Calculated properties

1. NbB2 in P6/mmm, Cr migration by the vacancy mechanism, on Nb's site, paired with a vacancy of Nb: DFT (r2SCAN) (remark: not checked against measurements; the ideal crystal is unstable in this method) Eb(solute–vacancy), with Eb > 0 for attraction 0.00 eV
2. Ho-doped monoclinic HfO2 (P21/c) with Ho on 6.25% of cation sites and charge-compensating vacancies on 1.56% of O sites, zero external stress, random alloy modelled by one Hf30Ho2O63 SQS: r2SCAN+rVV10 (remark: not checked against measurements; 4f levels left out) calculated electronic band gap (counting any defect levels) 4.23 eV
3. aqueous oxidation of the Ge-H bond of GeH2(SiH3)-H (a SiGe cluster model) by H2O2 with HCl, 3 extra explicit H2O, preassociated etchant at 1 mol/L, concerted oxidation: r2SCAN-D4/SMD//B3LYP-D4 (remark: this method missed its lab check; the change with temperature is unreliable; B3LYP-D4 and ωB97M-V disagree, so the saddle may be misplaced; ωB97M-V's barriers for Ge and SiGe are far above those from measured etch rates) log10 k (Eyring, per bond, k in s⁻¹, 80 °C, 1 M preassociated etchant) 0.6
4. amorphous In-Ga-Zn oxide (In:Ga:Zn = 2:1:3), Ga atom (bonded to 4 O; 2.33 Å from the defect) at an O vacancy holding two H (charge +2; as one H on metal and a hydroxyl; the missing O was bonded to 1 Ga and 3 Zn; nearest metals Zn at 1.9 Å, Zn at 2.0 Å, Zn at 2.3 Å, Ga at 3.1 Å and Zn at 3.4 Å): DFT (r2SCAN) (remark: not checked against measurements; a learned potential made the glass; without the cell's charged background, about 0.2 eV higher per unit of positive charge; with the core hole its sign may differ) Ga 1s BE shift (initial state only) vs. mean Ga BE of the defect-free film 0.06 eV, Ga 1s binding energy shift in the initial-state approximation, relative to the same atom without the defect 0.26 eV
5. clean copper (110) surface, ordered monolayer of the amine C4H11N (R-NH2 → RNH2*, R = butyl), 5.58 molecules/nm², 1 per cell: rev-vdW-DF2 (remark: this kind of calculation missed its lab check; such changes were mostly too negative; a thicker slab binds a little more weakly) work function difference (coated minus uncoated) -2.70 eV
6. amorphous Ga-Zn mixed oxide with a molar Ga-to-Zn ratio of 1:2, Ga atom (bonded to 4 O; 3.93 Å from the defect) at interstitial H (charge -1; as H on metal; nearest metals Ga at 1.7 Å, Zn at 1.7 Å, Ga at 2.6 Å, Zn at 2.9 Å and Zn at 3.3 Å): DFT (r2SCAN) (remark: not checked against measurements; a learned potential made the glass; usually not the lowest form at this charge; without the cell's charged background, about 0.2 eV higher per unit of positive charge; with the core hole its sign may differ) Ga 1s BE shift (initial state only) vs. mean Ga BE of the defect-free film 0.35 eV, Ga 1s binding energy shift in the initial-state approximation, relative to the same atom without the defect -0.10 eV
7. reactant-side complex in the gas-phase protolytic ligand exchange TaCl5 + CH3C(O)OH → Ta(CH3C(O)O)Cl4 + HCl, spin multiplicity 1: ωB97X-D3(BJ) r(H–Cl) for the bond made in the reaction 2.07 Å, MBO of the H–Cl bond that forms in the reaction 0.15
8. pristine Mo(110), band of the C-H stretch of CH3 bonded to three Mo (the 3rd highest in wavenumber of 3 such; one mode per cell) at the reacting site after the step InMe3 → InMe2* + Me*, in-plane cell area of 1.1 nm²: rev-vdW-DF2 (remark: the product may have lower forms) average bond length for the stretching mode 1.136 Å
9. amorphous phase of In-Ga-Zn-O with 2:3:1 cation stoichiometry, O atom (of a hydroxyl; neighbours Ga at 1.87 Å (which has 4 O), In at 2.26 Å (5 O), In at 2.45 Å (5 O); H at 1.032 Å; 1.03 Å from the defect) at interstitial H (charge -1; as a hydroxyl; nearest metals Ga at 2.3 Å, Ga at 2.4 Å, In at 2.7 Å, In at 2.8 Å and In at 3.0 Å): DFT (r2SCAN) (remark: not checked against measurements; a learned potential made the glass; metals trap two of the electrons, and in HSE06 such forms are almost never as stable as charge +1; includes a lasting rearrangement of the glass; without the cell's charged background, about 0.2 eV higher per unit of positive charge; with the core hole its sign may differ) O 1s BE shift (initial state only) vs. mean O BE of the defect-free film 0.89 eV, O 1s binding energy shift in the initial-state approximation, relative to the same atom without the defect 1.03 eV
10. Si(110) with an overlayer of SiO2, interstitial O (charge 0; 0.7 Å into the Si from the interface; nearest its centre are O at 0.0 Å, Si at 1.6 Å and Si at 1.6 Å) in a stack: PBEsol on HSE06 geometries (remark: atoms' shifts narrowly missed their lab check; one small model of the interface) defect-induced Si 2p core-level binding energy shift (initial-state approximation, single atom at 1.6 Å from the defect centre, lower-valued of 2 groups there) 0.07 eV, defect-induced chemical shift of the silicon 2p binding energy (initial state, one atom, higher-valued of 2 environments at 1.6 Å from the defect centre) 0.41 eV, initial-state O 1s binding energy shift due to the defect, for a single atom 2.5 Å from the defect centre -0.08 eV, initial-state Si 2p binding energy shift due to the defect, for a single atom 2.8 Å from the defect centre -0.13 eV, initial-state Si 2p binding energy shift due to the defect, for a single atom 3.0 Å from the defect centre -0.26 eV, initial-state Si 2p binding energy shift due to the defect, for a single atom 3.1 Å from the defect centre -0.15 eV
11. amorphous In-Zn mixed oxide with a molar In-to-Zn ratio of 1:2, O atom (bonded to 2 In and 1 Zn; 1.65 Å from the defect) at interstitial H (charge +1; as a hydroxyl; nearest metals Zn at 2.2 Å, Zn at 2.5 Å, In at 2.6 Å, In at 2.6 Å and In at 2.8 Å): DFT (r2SCAN) (remark: such values missed their lab check; a learned potential made the glass) ¹⁷O C_Q 3.63 MHz, electric-field-gradient (EFG) asymmetry η 0.42
12. the reaction Ir(C2H4)* → Ir* + C2H4* on Al/Ir-terminated IrAl(110) precovered with 5.9 AlCl per nm², 1.02 nm² cell: r2SCAN+rVV10//rev-vdW-DF2 (remark: the same calculation in rev-vdW-DF2 missed its lab check on clean surfaces' barriers; the layer rearranges into a higher form than its reference, and a lower one may exist; only an estimate, as no saddle converged; the clean surface's value is doubtful) change in transition-state energy from the clean surface, with both energies relative to the gas -0.99 eV
13. thermal ALD of ScSi on Sc/Si-terminated ScSi(010) (axes c < a < b) from ScBr3, then SiHCl3, then H2, doses: 10 Pa for 2 s then 100 Pa for 10 s then 100 Pa for 10 s, with 5 s purges: a mean-field microkinetic model on rev-vdW-DF2 (worse than guessing on published processes) (remark: this model missed its lab check; depends on steps whose barriers are unknown; the model has no silicide that is richer in Si; some by-products' volatility is assumed; saturation is unsure, as dense layers rebuild the surface; no growth of ScSi; that may be false, as this functional puts deposition too far uphill; growth may be false, as a reactant would probably just condense) net growth per cycle (GPC) of Sc at 300 °C 0.023 atoms/nm²
14. zinc-blende SiGe in F-43m, Sn on Ge's site next to a vacancy of Si, an ordered alloy, charge +1, spin 1/2, about Cs symmetry, nucleus: Si with 4 Ge at 2.39 to 2.42 Å, 6.01 Å from the atom with the most spin, mean of 2 alike: r2SCAN on HSE06 geometries (remark: sensitive to the k-mesh) net spin within the atom's Voronoi cell 0.020 electrons
15. amorphous phase of In-Ga-Zn-O with 1:3:2 cation stoichiometry, O atom (neighbours Ga at 1.93 Å (which has 5 O), Ga at 1.94 Å (5 O), Zn at 2.04 Å (5 O), In at 2.16 Å (5 O)), non-defective cell, melt-quench realization 7, spectrum broadened by 1 eV, photon energies calibrated using the experimental ZnO peak: r2SCAN with a full core hole (remark: not checked against measurements; a learned potential made the glass) absolute height of the 1st of 3 peaks in the oxygen K-edge absorption spectrum 1.32 Mb, O K-edge XAS peak cross-section (peak 2 of 3) 0.68 Mb, O K-edge XANES intensity at the top of peak 3 of 3 (as a cross section) 0.70 Mb
16. reaction Ni(CH2CHCH2)(Cp)* → Ni(Cp)* + CH2CHCH2* on Al-terminated Ni2Al3(10-11): RPBE//rev-vdW-DF2 Ea from the adsorbed reactant 0.65 eV, ETS relative to the gas-phase reactant 0.28 eV